DFT results

1. orthorhombic V$_{12}$B$_{16}$H (space group Cmm2): DFT (r2SCAN) ρ 5.47 g/cm3, cohesive energy of the solid 6.25 eV atom⁻¹, density of states at the Fermi energy 0.411 per eV per atom
2. KAgBr2 (space group P2/m): r2SCAN+rVV10 ρ 3.92 g/cm3, cohesive energy of the solid 2.90 eV atom⁻¹
3. rhombohedral Sc$_4$C$_2$PI (space group R$\bar{3}$m): DFT (r2SCAN) ρ 4.30 g/cm3, decomposition energy ΔE$_d$ (compound minus competing phases) 41 meV/atom, cohesive energy of the solid 5.52 eV atom⁻¹, density of states at the Fermi energy 0.10 per eV per atom
4. rhombohedral Ni$_3$RhGa$_3$Ge (space group R3): DFT (PBEsol) ρ 9.18 g/cm3, density of states at the Fermi energy 0.26 per eV per atom
5. cubic Ca$_3$SbO (space group Pm$\bar{3}$m): DFT (PBE) ρ 3.84 g/cm3, cohesive energy of the solid 3.92 eV atom⁻¹, density of states at the Fermi energy 0.62 per eV per atom
6. monoclinic Cd$_2$(PO$_4$)(OH) (space group P2$_1$/m): r2SCAN+rVV10 ρ 5.16 g/cm3, decomposition energy ΔE$_d$ (compound minus competing phases) 48 meV/atom, cohesive energy of the solid 4.34 eV atom⁻¹
7. tetragonal Hf$_3$Rh$_4$HgCd (space group I4mm): r2SCAN+rVV10 ρ 13.37 g/cm3, decomposition energy ΔE$_d$ (compound minus competing phases) 32 meV/atom, cohesive energy of the solid 5.76 eV atom⁻¹, density of states at the Fermi energy 0.46 per eV per atom
8. NaLaSe2 (space group R-3m): r2SCAN+rVV10 ρ 4.74 g/cm3, decomposition energy ΔE$_d$ (compound minus competing phases) -44 meV/atom, cohesive energy of the solid 4.70 eV atom⁻¹
9. Ca4Bi2Te (space group I-42d): r2SCAN+rVV10 ρ 5.38 g/cm3, decomposition energy ΔE$_d$ (compound minus competing phases) -16 meV/atom, cohesive energy of the solid 3.67 eV atom⁻¹
10. r-BS (space group R$\bar{3}$m): r2SCAN+rVV10 ρ 2.59 g/cm3, decomposition energy ΔE$_d$ (compound minus competing phases) -47 meV/atom, cohesive energy of the solid 5.18 eV atom⁻¹
11. hexagonal CaLa$_3$Ru$_2$ (space group P6/mmm): DFT (r2SCAN) ρ 6.14 g/cm3, decomposition energy ΔE$_d$ (compound minus competing phases) 130 meV/atom, cohesive energy of the solid 4.54 eV atom⁻¹, density of states at the Fermi energy 0.69 per eV per atom
12. Ta5Si2Sb (space group I4/mcm): r2SCAN+rVV10 ρ 13.47 g/cm3, decomposition energy ΔE$_d$ (compound minus competing phases) 64 meV/atom, cohesive energy of the solid 7.23 eV atom⁻¹, density of states at the Fermi energy 0.44 per eV per atom
13. trigonal ScSnSbO$_6$ (space group P312): DFT (r2SCAN) ρ 5.88 g/cm3, decomposition energy ΔE$_d$ (compound minus competing phases) 62 meV/atom, cohesive energy of the solid 5.25 eV atom⁻¹
14. orthorhombic SrPtAl$_2$ (space group Cmcm): DFT (PBEsol) ρ 6.44 g/cm3, density of states at the Fermi energy 0.47 per eV per atom
15. cubic PaRu$_3$Be (space group Pm$\bar{3}$m), spin-restricted: DFT (r2SCAN) ρ 12.14 g/cm3, cohesive energy of the solid 6.17 eV atom⁻¹, density of states at the Fermi energy 0.522 per eV per atom
16. rhombohedral Ti$_2$CBi$_2$ (space group R$\bar{3}$m): DFT-LDA ρ 9.15 g/cm3, density of states at the Fermi energy 0.51 per eV per atom
17. B2SeS (space group P2/m): r2SCAN+D4 ρ 3.66 g/cm3, decomposition energy ΔE$_d$ (compound minus competing phases) 13 meV/atom
18. hexagonal TmBe$_3$N$_3$ (space group P6$_3$/mmc): DFT (r2SCAN) ρ 6.36 g/cm3, decomposition energy ΔE$_d$ (compound minus competing phases) 189 meV/atom
19. trigonal BaSn$_2$ (space group P$\bar{3}$m1): DFT (PBE) ρ 5.69 g/cm3, decomposition energy ΔE$_d$ (compound minus competing phases) -14 meV/atom, cohesive energy of the solid 3.34 eV atom⁻¹, density of states at the Fermi energy 0.05 per eV per atom
20. CaPt2Ge2 (space group I4/mmm), no spin: r2SCAN+rVV10 ρ 10.21 g/cm3, cohesive energy of the solid 5.28 eV atom⁻¹, density of states at the Fermi energy 0.47 per eV per atom
21. tetragonal ThSiTe (space group P4/nmm): DFT (r2SCAN) ρ 7.92 g/cm3, decomposition energy ΔE$_d$ (compound minus competing phases) 64 meV/atom, cohesive energy of the solid 5.27 eV atom⁻¹, density of states at the Fermi energy 0.19 per eV per atom; vs experimental value: density = 7.97 g/cm³ (tetragonal, powder, directly measured)
22. orthorhombic Ba$_2$Rh$_5$B$_4$ (space group Fmmm): DFT (r2SCAN) ρ 8.35 g/cm3, decomposition energy ΔE$_d$ (compound minus competing phases) 6 meV/atom, cohesive energy of the solid 5.61 eV atom⁻¹, density of states at the Fermi energy 0.44 per eV per atom
23. SrCdZnF6 (space group Cmc21): DFT (r2SCAN) ρ 5.18 g/cm3, decomposition energy ΔE$_d$ (compound minus competing phases) 22 meV/atom, cohesive energy of the solid 4.15 eV atom⁻¹
24. tetragonal CsCuO (space group I4/mmm): r2SCAN+rVV10 ρ 4.95 g/cm3, cohesive energy of the solid 3.68 eV atom⁻¹